Simulation summary

Calculations on SiCl adsorbed on W(110) with rev-vdW-DF2 (remark: some starts fell apart, so it may be short-lived) yield a shortest bond from adsorbate Si to surface W of 2.46 Å and a Si-Cl bond length within the adsorbate of 2.07 Å.